Calculated properties

- WGeO4 (Pnna, No. 52), +1% biaxial strain in the (010) plane, other dimensions held: PET-OMAD-S (machine-learned potential) strain energy E_s 1.668 meV atom⁻¹, mean in-plane stress σ_∥ (positive = tensile) 1.948 GPa
- NbTi3O8 (P2/m, No. 10), +1% biaxial strain in the (010) plane: GGA-PBEsol strain energy E_s 2.129 meV atom⁻¹, mean in-plane stress σ_∥ (positive = tensile) 3.632 GPa
- ordered Mg0.2Zn0.8O (Imm2, No. 44), +1.2% uniaxial strain along [010]: PET-MAD-S 1.6 (machine-learned potential) strain energy E_s 0.616 meV atom⁻¹, uniaxial stress (tension positive) 1.349 GPa
- MgCdSTe (P3m1), +2% biaxial strain in the (0001) plane: PET-OMAD-S (machine-learned potential) strain energy E_s 4.809 meV atom⁻¹, mean in-plane stress σ_∥ (positive = tensile) 1.319 GPa
- Al4NPAs2 (Cm), +3% biaxial strain in the (001) plane, other dimensions held: GFN1-xTB (tight binding) strain energy E_s 16.04 meV atom⁻¹, mean in-plane stress σ_∥ (positive = tensile) 4.219 GPa
- GaAl2PAs2 (P3m1, No. 156), -0.75% uniaxial strain along [0001]: GFN1-xTB (tight binding) strain energy E_s 0.418 meV atom⁻¹, uniaxial stress (tension positive) -0.805 GPa
- ordered Hf0.5Zr0.5O2 (P-4m2, No. 115), -0.8% biaxial strain in the (001) plane: r²SCAN strain energy E_s 2.852 meV atom⁻¹, mean in-plane stress σ_∥ (positive = tensile) -4.926 GPa
- HfTi3O8 (Cm), -2.4% biaxial strain in the (001) plane: GFN1-xTB (tight binding) strain energy E_s 11.04 meV atom⁻¹, mean in-plane stress σ_∥ (positive = tensile) -6.812 GPa
- Li2HCl (R-3m, No. 166), +2% uniaxial strain along [1-100]: rev-vdW-DF2 strain energy E_s 0.618 meV atom⁻¹, uniaxial stress (tension positive) 0.733 GPa
- ordered Hf0.75Ti0.25O2 (P2/m, No. 10), +0.5% biaxial strain in the (100) plane: SCAN strain energy E_s 0.549 meV atom⁻¹, mean in-plane stress σ_∥ (positive = tensile) 1.677 GPa
- In4AsN3 (P-43m, No. 215), +1.5% uniaxial strain along [001]: GGA-PBEsol strain energy E_s 0.806 meV atom⁻¹, uniaxial stress (tension positive) 1.056 GPa
- NbW2C2N (P3m1, No. 156), +1% biaxial strain in the (0001) plane: PET-OMat-S (machine-learned potential) strain energy E_s 5.205 meV atom⁻¹, mean in-plane stress σ_∥ (positive = tensile) 7.582 GPa
- WMoSeTe3 (P3m1, No. 156), +2.4% biaxial strain in the (0001) plane: rev-vdW-DF2 (remark: doubtful) strain energy E_s 13.02 meV atom⁻¹
- Ni2Pt2GeSi3 (Pm, No. 6), -1.6% uniaxial strain along [010]: GGA-PBE strain energy E_s 1.224 meV atom⁻¹, uniaxial stress (tension positive) -1.903 GPa
- Co3Pd2Ni3 (Pm), -2% biaxial strain in the (001) plane: EAM (force field) strain energy E_s 10.29 meV atom⁻¹, mean in-plane stress σ_∥ (positive = tensile) -7.205 GPa
- NbAsO5 (P4/nmm), +1% uniaxial strain along [110]: MACE-MPA-0+D3(BJ) (machine-learned potential) strain energy E_s 0.574 meV atom⁻¹, uniaxial stress (tension positive) 1.368 GPa